DFT results

rev-vdW-DF2 predicts that CHNH adsorbed on Al-terminated D023-ZrAl₃(110) has a minimum adsorbate–surface C–Al distance of 1.96 Å, a minimum adsorbate–surface C–Zr distance of 2.56 Å, a minimum adsorbate–surface N–Al distance of 1.91 Å, a minimum adsorbate–surface N–Zr distance of 2.50 Å, a C–H bond length in the adsorbate of 1.10 Å and a C–N bond length in the adsorbate of 1.37 Å.